- TS for inward diffusion of O into the stepped Ru(10-15) surface, the most weakly bound atom of an adsorbed layer of 14.8 O atoms/nm² (15 per cell), with the others left on the surface, between its most stable site on the surface and that up to 2.15 Å deep: rev-vdW-DF2 (remark: the highest saddle may be that of a move along the surface) vibrational frequency of O in the fixed host (lower of two modes across the path) 486 cm⁻¹, vibrational frequency of O in the fixed host (higher of two modes across the path) 630 cm⁻¹
- atomic oxygen incorporated interstitially just below the (111)-oriented Pd surface, the most weakly bound atom of an adsorbed layer of 15.1 O atoms/nm² (9 per cell), with the others left on the surface, most stable site up to 2.15 Å deep: rev-vdW-DF2 (remark: a host atom moved far off its site; metastable, as a structure with a displaced host atom lies over 1 eV lower) vibrational frequency of O in the fixed host (lowest of three modes) 404 cm⁻¹, vibrational frequency of O in the fixed host (middle of three modes) 526 cm⁻¹, vibrational frequency of O in the fixed host (highest of three modes) 609 cm⁻¹